DFT results

Formula & Space group & Theory & Result \\
\hline
FeNi$_2$S$_3$ & P-62m & Meep, on r2SCAN with the gap of HSE06 & wire-grid extinction ratio at 193 nm 36.3 dB; wire-grid transmittance at 193 nm 25 % \\
TiMnN$_2$ & I-42d & r²SCAN & largest atomic moment 3.54 μB; magnetisation 0.00 T; lead of parallel spins over the best other order -366 meV per magnetic atom \\